DFT results

Fe4CoSiB2 (I4/mcm), (111) surface; r²SCAN; specific surface energy: 2.37 J m-2
Co9Au6O20 (R-3m); r2SCAN+U; density ρ: 8.00 g/cm3; D(E$_{F}$): 0.061 per eV per atom
Ti3Ru2Ir3Si2O20 (Cmmm); r2SCAN+U; ΔE$_{f}$: -2.12 eV/atom
Co$_{2}$TaGe (I4/mmm, no. 139); r²SCAN; density ρ: 11.93 g/cm3; signed distance to the hull of all other phases (positive above): 183 meV per atom; atomisation energy per atom: 5.50 eV/atom; D(E$_{F}$): 0.47 per eV per atom